crystal	symmetry	theory	result
B2S3	P63/m	r2SCAN+rVV10 with independent particles and HSE06's gap	IPA optical dielectric constant 4.81; Abbe's number 9.1; polarization-dependent absorption edge shift 0.22 eV; maximum theoretical power conversion efficiency (PCE) of a solar absorber layer 500 nm thick 4.2 %; α at λ = 589 nm 0.00 per μm
Hg₂Sb₄O₅Br₄	C2/c	r2SCAN with independent particles and HSE06's gap	IPA optical dielectric constant 4.71; Abbe's number 10.3; polarization-dependent absorption edge shift 0.13 eV; maximum theoretical power conversion efficiency (PCE) of a solar absorber layer 500 nm thick 2.6 %; α at λ = 589 nm 0.00 per μm
CsGeSiH	P3m1	r2SCAN with independent particles and r2SCAN's gap	IPA optical dielectric constant 8.73; polarization-dependent absorption edge shift 0.32 eV
BaCdTe2	Cmc21	r2SCAN with independent particles and vdW-DF-cx's gap	IPA optical dielectric constant 8.52; polarization-dependent absorption edge shift 0.29 eV